First-principles data

When a neutral Zr vacancy defect (8-fold site) in Zr₅ZnSb₃ (P6₃/mcm, no. 193) (vs. pure elements, 36 atoms/cell) is calculated with MACE-MPA-0 (machine-learned potential), the defect formation energy is 1.8 eV.

We ran SCAN+rVV10 on a (110) slab of Co₂AlSi (P4/mmm, no. 123) (film 11.4 angstroms in thickness) and found that its calculated band gap is 0.0 eV.